Calculated properties

r²SCAN+rVV10 run on orthorhombic Ag₂SeO₄ (011) covered by cubic PbSe (110) finished: work of separation = 1.05 J/m2, minimum atom–atom distance between film and substrate = 2.62 angstrom, dipole-induced potential shift at the interface = -0.799 eV
r²SCAN+rVV10 run on cubic Au (111) covered by cubic TiW (111) [bcc (111)] finished: work of separation = 4.12 J/m2, minimum atom–atom distance between film and substrate = 2.62 angstrom, contact potential difference Φ(TiW) − Φ(Au) = -1.86 eV
r²SCAN+rVV10 run on orthorhombic Cu₃Sn (100) covered by hexagonal Ho (101̄0) finished: work of separation = 2.69 J/m2, minimum atom–atom distance between film and substrate = 2.68 angstrom, contact potential difference Φ(Ho) − Φ(Cu₃Sn) = -1.23 eV
r²SCAN+rVV10 run on tetragonal ThOS (001) covered by rhombohedral MoS₂ (0001) finished: work of separation = 0.307 J/m2, minimum atom–atom distance between film and substrate = 3.39 angstrom, dipole-induced potential shift at the interface = 0.0473 eV
r²SCAN+rVV10 run on tetragonal CuInSe₂ (110) covered by orthorhombic KNbO₃ (010) finished: work of separation = 0.841 J/m2, minimum atom–atom distance between film and substrate = 2.21 angstrom, dipole-induced potential shift at the interface = -0.767 eV
r²SCAN+rVV10 run on tetragonal Ta₂B (211) covered by cubic Nb (110) finished: work of separation = 5.27 J/m2, minimum atom–atom distance between film and substrate = 2.27 angstrom, contact potential difference Φ(Nb) − Φ(Ta₂B) = 0.0332 eV
r²SCAN+rVV10 run on orthorhombic ScAlN₂ (010) [wurtzite (10-10)] covered by cubic Au (110), fit 3 (remark: this method failed a lab check: work of separation) finished: work of separation = 1.88 J/m2
r²SCAN+rVV10 run on F-43m InAs(110) on F-43m TiPtGe(110), fit 2 finished: work of separation = 1.91 J/m2, minimum atom–atom distance between film and substrate = 2.56 angstrom, dipole-induced potential shift at the interface = 0.0308 eV
r²SCAN+rVV10 run on hexagonal Yb₃Si₅ (101̄0) covered by hexagonal YGa₂ (0001), fit 2 finished: work of separation = 3.01 J/m2, minimum atom–atom distance between film and substrate = 2.99 angstrom
r²SCAN+rVV10 run on P63/mmc La(0001) on P4/mmm MnPd(110) finished: work of separation = 2.41 J/m2, minimum atom–atom distance between film and substrate = 2.84 angstrom, contact potential difference Φ(La) − Φ(MnPd) = -0.833 eV
r²SCAN+rVV10 run on W (110)/spinel-structured ZnGa₂O₄ (001) (remark: this method failed a lab check: a work of adhesion's change between two substrates) finished: work of separation = 1.59 J/m2, work of adhesion (lesser of the work of separation and twice the metal surface energy) = 1.59 J/m2, wetting angle θ = 126 deg
r²SCAN+rVV10 run on P42/mnm TaO2(110) on P21/m MoTe2(001) finished: work of separation = 0.305 J/m2, minimum atom–atom distance between film and substrate = 2.98 angstrom, contact potential difference Φ(TaO₂) − Φ(MoTe₂) = -0.00573 eV